r2SCAN+rVV10 predicts that the etch step (*Ge)3GeH + MeOH(g) → (*Ge)3Ge(OCH3) + H2(g) (MeOH replacing H) on Ge(111) with a monolayer of H (one on each outermost Ge atom) (periodic slab with a lateral area of 1.25 nm²) has a zero-point energy term ΔZPE in the reaction barrier from the adsorbed state of -0.14 eV, a ZPE correction to the transition-state energy relative to the separated reactants of -0.11 eV, a zero-point energy correction to the adsorption energy prior to reaction of 0.03 eV and a ZPVE term in ΔEr (sep. reactants → sep. products) of -0.19 eV.